First-principles data

With BLYP, we obtain for W-site Zn (ZnW) in monoclinic Ba1 O4 W1 (C2/c, monoclinic) (1 out of 4) a total spin moment per cell of 4 μ_B and a largest local spin magnetic moment μ_spin of 0.861 μ_B.
Calculations on orthorhombic C2 V3 (Cmcm, orthorhombic) with PBEsol yield an incompressibility of 295 GPa.
With r2SCAN, we obtain for monoclinic B1 In3 N1 P3 (Cm, monoclinic) an average electron effective mass of 0.12 m0.
With r2SCAN, we obtain for tetragonal Al1 Cu2 Se4 Zn1 (I-42m, tetragonal) a N(E) within ~0.4 eV of EF of 0.501 states/eV per atom.
With PBEsol, we obtain for hexagonal As1 Au1 C2 Mn4 (P-6m2, hexagonal) a N(E) within ~0.2 eV of EF of 0.479 states/eV per atom, an electron spin polarization in an energy window around EF of -44.84 %, a Voigt–Reuss–Hill shear modulus of 88.62 GPa, an E_VRH of 232.2 GPa, an elastic constant C11 of 319.6 GPa and an elastic constant C12 of 131.4 GPa.
Calculations on Ge-site As (AsGe) (site 1 of 11) in triclinic ordered Ge0.6875Si0.3125 (P1, triclinic) (1 out of 44) with HSE06 yield a computed largest energy gap near the Fermi level of 0.987 eV and a computed ε(lowest unoccupied) − ε(highest occupied) of 0.000 eV.
Calculations on S substituting for O (next to 2 Ge and 1 Sn) in SnGeO4 (Cmmm) (1 in 16) with PBEsol yield a computed largest energy gap near the Fermi level of 0.401 eV and a computed ε(lowest unoccupied) − ε(highest occupied) of 0.401 eV.
Calculations on Co3PdNi4 (R3m) with PBEsol yield a N(E) within ~0.4 eV of EF of 1.248 states/eV per atom, an electron spin polarization in an energy window around EF of -63.10 % and a largest local spin magnetic moment μ_spin of 1.803 μ_B.
Calculations on the (110) surface plane of tetragonal Cr3 Si4 (I4/mmm, tetragonal) (t_film = 8.5 Å) with r2SCAN yield an electron work function of 4.5 eV.
With r2SCAN, we obtain for N-site C (CN) (next to 4 Sc and 2 Y) in monoclinic In1 N8 Sc6 Y1 (C2/m, monoclinic) (1 out of 16) an energy of substitution of 4.1 eV.
Calculations on a neutral Zn antisite on the Al site (ZnAl) in tetragonal Al1 Zn1 (P4/nmm, tetragonal) (32-atom cell, Zn-rich growth conditions) with HSE06 (remark: doubtful: it includes the strain energy of another functional's geometry) yield an E_f of 0.2 eV.
With LDA, we obtain for Ba4SrB3N6 (Im-3m) a N(E) within ~0.4 eV of EF of 0.459 states/eV per atom.
Calculations on Ta-site Ti (TiTa) in tetragonal Al1 Pt9 Ta2 (P4/mmm, tetragonal) (1 out of 4) with PBEsol yield an energy of substitution of -1.3 eV.
With HSE06+D3, we obtain for a 2D form of monoclinic Hf4 Se9 Sn1 Te1 (Cm, monoclinic) (2 layers thick) a mean distance to the closest neighbouring atom of 2.667 Å, a thickness t measured between outermost atomic centres of 9.979 Å and an average layer-to-layer distance of 6.478 Å.
With LDA, we obtain for monoclinic Br4 Ca1 Rb2 (C2/m, monoclinic) an average volume per atom of 32 Å3/atom.
Calculations on a neutral missing As atom (VAs) (site 1 of 6) in triclinic As6 Ga7 In1 P2 (P1, triclinic) (supercell size: 32 atoms, reference: pure elements) with r2SCAN yield an E_f of 2.9 eV.
Calculations on orthorhombic ordered Sn0.75Si0.25O2 (Immm, orthorhombic) with LDA yield a harmonic average of the effective mass of holes over crystal directions of 1.370 m0.
Calculations on the (001) surface plane of tetragonal Ag2 Cl3 Na1 (I4/mmm, tetragonal) (t_film = 16.4 Å) with MACE-MPA-0 (machine-learned potential) yield a surface energy per unit area of 0.1 J m-2.
With MACE-MPA-0 (machine-learned potential), we obtain for a neutral missing Eu atom (VEu) in cubic Eu1 Hg1 (Pm-3m, cubic) (32-atom cell, Hg-rich growth conditions) an E_f of 0.6 eV.
Calculations on Co-site Cu (CuCo) in B2 CoAl (1 out of 16) with optB88-vdW yield a N(E) within ~0.4 eV of EF of 0.511 states/eV per atom.
Calculations on rhombohedral B2 Ga3 N1 P4 (R3m, rhombohedral) with HISS+SOC yield a computed band gap of 0.8 eV.
Calculations on the (100) surface plane of tetragonal Pd1 Pt2 Ti2 (P4/mbm, tetragonal) (t_film = 7.3 Å) with PBEsol yield a N(E) within ~0.2 eV of EF of 1.278 states/eV per atom.
Calculations on Te-site I (ITe) (site 1 of 3) in monoclinic S4 Sn3 Te4 Ti1 (Cm, monoclinic) (1 out of 8) with r2SCAN yield an energy of substitution of -0.7 eV.
With PBEsol, we obtain for a neutral missing Te atom (VTe) (site 1 of 2) in a sheet of Al1 Cu1 Te2 (supercell size: 36 atoms, reference: pure elements) an E_f of 1.5 eV.